Computed values

orthorhombic FeCo3Ni4B4 (space group Amm2) was studied in PET-OMat-S (machine-learned potential), where its G_H equals 110.2 GPa, its Young's modulus (Voigt–Reuss–Hill average) equals 288.9 GPa, its highest Γ-point phonon frequency of the simulation cell equals 542.0 1/cm, its alloy formation enthalpy from the Fmmm parent compounds FeNiB and CoNiB equals -1.949 meV per atom, its Poisson's ratio (Voigt–Reuss–Hill average) equals 0.310 and its longitudinal sound velocity v_l (polycrystalline) equals 7.024 km/s.